Within SCAN, HfV2WO10 in P4 (at 10 GPa) is found to have a 50th-percentile optical transition energy of 5.772 eV.

ordered In$_{0.75}$Ga$_{0.25}$P$_{0.75}$As$_{0.25}$ in Cm, no. 8 was studied in r²SCAN, where its 50th-percentile optical transition energy equals 4.291 eV.

Within GGA-PBEsol, Sr$_{2}$Ca$_{2}$AsBiO in I4mm, no. 107 ((110)-plane biaxial strain: -1.5%) is found to have a 50th-percentile optical transition energy of 3.474 eV, an elastic strain energy of 4.586 meV/atom and a mean biaxial stress (tension positive) of -1.837 GPa.

Within HSE06+BSE, Mg2Cd2SeTe3 in Amm2 is found to have a 50th-percentile optical transition energy of 4.434 eV.

TiSeS$_{4}$ in P2/m, no. 10 ((100)-plane biaxial strain: -2.4%) was studied in TASK, where its 50th-percentile optical transition energy equals 3.033 eV.

Within r2SCAN+rVV10, gold(III) chloride in P2$_{1}$/c, no. 14 is found to have a 50th-percentile optical transition energy of 4.475 eV.

orthorhombic copper zinc silicon selenide was studied in DFT-LDA, where its 50th-percentile optical transition energy equals 4.128 eV.

CsICl6 in R-3 (-4.5% biaxial strain in the (0001) plane) was studied in HSE06+BSE, where its 50th-percentile optical transition energy equals 7.431 eV.

Within HSE, SnAlAuSe$_{4}$ in C2, no. 5 (ordered C2 structure) is found to have a 50th-percentile optical transition energy of 4.091 eV.

strontium stannate in Imma, no. 74 was studied in GGA-PBEsol, where its 50th-percentile optical transition energy equals 8.291 eV.

chalcopyrite copper aluminum disulfide in I$\bar{4}$2d, no. 122 was studied in GGA-PBEsol, where its 50th-percentile optical transition energy equals 5.922 eV.

Within HSE06+D3, carbon dioxide in P4$_{2}$/mnm, no. 136 (P = 8 GPa) is found to have a 50th-percentile optical transition energy of 11.89 eV.

magnesium germanium phosphide in I$\bar{4}$2d, no. 122 was studied in LAK, where its 50th-percentile optical transition energy equals 5.048 eV.

sodium hydrogen selenide in C2/m, no. 12 was studied in N12, where its 50th-percentile optical transition energy equals 6.494 eV.

HgAg$_{2}$SiSSe$_{3}$ in Cm, no. 8 was studied in GGA-PBEsol, where its 50th-percentile optical transition energy equals 3.326 eV.

Lu$_{4}$AgLi$_{3}$Te$_{8}$ in P$\bar{3}$m1, no. 164 was studied in r²SCAN, where its 50th-percentile optical transition energy equals 4.514 eV.

Within GGA-PBEsol, Al$_{7}$N$_{2}$P$_{5}$ in I$\bar{4}$m2, no. 119 (at the lattice parameters of Ga$_{7}$N$_{2}$P$_{5}$) is found to have a 50th-percentile optical transition energy of 4.924 eV.

Within r²SCAN, rocksalt zinc sulphide is found to have a 50th-percentile optical transition energy of 5.273 eV.

Within r²SCAN, MgSnPbTe$_{3}$ in C2, no. 5 is found to have a 50th-percentile optical transition energy of 2.459 eV.

Within TASK, 4H-tin disulfide is found to have a 50th-percentile optical transition energy of 6.806 eV.

CdBaO$_{2}$ in P4/nmm, no. 129 was studied in HSE06+BSE, where its 50th-percentile optical transition energy equals 6.310 eV.

NbAlF$_{8}$ in Amm2, no. 38 was studied in TASK, where its 50th-percentile optical transition energy equals 12.54 eV.

Within MS-B86bl, cubic KCdF3 in Pm-3m (on the lattice of RbCdF3) is found to have a 50th-percentile optical transition energy of 12.76 eV.

Within MS2, Ca5Bi2O2 in P4/mmm is found to have a 50th-percentile optical transition energy of 3.611 eV.